Task: estimate the r2SCAN ΔSCF on r2SCAN+rVV10 geometries result for a surface Hf atom (bonded to 7 O, and to F of the adsorbate; 4.5 Å below the adsorbate-free surface's top heavy atom) beside reacted F2 (split into 2 × F (on Hf)) on amorphous HfO₂ with 6.7 F atoms/nm² (coverage 0.84 per nm²) (remark: its lab check passed, but had no case like this; one small patch, and a learned potential made the glass; the surface is metastable, as it has a lower form; its calibration, in a metal, may not carry over; other products may be lower; less sure for a transition metal in a compound).
Answer: EB(Hf 4f7/2) (adsorbate-free surface E_vac = 0, calibrated to one experimental line) 22.07 eV